{"formula": "surface reaction MoO₂(NH)Br₂(ads) → MoO₂Br₂(ads) + NH(ads) on Mo/N-terminated β-Mo₂N(001)", "xc": "rev-vdW-DF2", "Mo-N bond length in the transition state (breaking bond) [Å]": 3.76, "magnitude of the imaginary vibrational wavenumber at the saddle point, slab kept rigid [cm⁻¹]": 98, "total net Bader charge of the adsorbed species in the TS geometry [e]": -1.90, "ZPE difference between transition state and initial state [eV]": -0.05}
{"formula": "loss of the N(CH₃)₂ ligand from Mo(N(CH₃)₂)* to the Mo(110) surface, leaving Mo*", "xc": "rev-vdW-DF2", "Mo-N bond length in the transition state (breaking bond) [Å]": 2.54, "magnitude of the imaginary vibrational wavenumber at the saddle point, slab kept rigid [cm⁻¹]": 192, "total net Bader charge of the adsorbed species in the TS geometry [e]": -0.47, "ZPE difference between transition state and initial state [eV]": -0.03}